Simulation summary

With r2SCAN, we obtain for Sc4Hf3Zr2C6N2HF (R3m) a weighted surface energy γ̄ (Wulff shape) of 0.62 J m-2, a fraction of the Wulff shape covered by the predominant {hkl} family of 73 %, a flatness of the crystal's equilibrium form of 6.34, an elongation ratio of the Wulff shape of 1, a particle sphericity from the Wulff construction of 0.52 and a ΔEf (5 nm particle) of -1.330 eV/atom.

Calculations on the (01-12) surface of Hf2TaW3 (R-3m) with r2SCAN yield a surface formation energy of 3.15 J m-2.

Calculations on Ba24IrO24B8P7 (Cm) with r2SCAN yield a G-modulus of 26 GPa and an E-modulus of 65 GPa.

With HSE06, we obtain for Mg3BN3 (P63/mmc) a formation energy from the elements of -0.90 eV/atom.

With r2SCAN+rVV10, we obtain for AgLaBaTe3 (Cmcm) an incompressibility of 37 GPa.

With r2SCAN, we obtain for RbGa2TiSbO8 (P42/m) a formation energy from the elements of -2.23 eV/atom.

Calculations on chalcopyrite InLiTe2 with r2SCAN yield an incompressibility of 26 GPa.

Calculations on Hf4Sc2RbB10O2 (P-6m2) with r2SCAN yield a fraction of the Wulff shape covered by the predominant {hkl} family of 89 % and an elongation ratio of the Wulff shape of 1.

With HSE06 (on a learned potential's structures, which DFT didn't relax again where its forces were small, with any size correction from that potential's own relaxations, and in HSE06's lattice), we obtain for BaCaTi2O6 (R3) (ion: H, by: interstitial, directions: 3) a 3D migration barrier of interstitial H (HSE06) of 0.38 eV.

Calculations on CdLi6Ge3Te2Se4S4 (C2) with r2SCAN yield a density of 3.72 g/cm^3 and a formation energy ΔEcp relative to the most competing phases of 14 meV/atom.

With r2SCAN, we obtain for the InNi2Nd2 (112) surface (Immm) (no spin) a surface formation energy of 1.02 J m-2.

Calculations on MgRb2S3 (P-1) (no spin) with r2SCAN+rVV10 yield a volume of 29.4 Å^3/atom.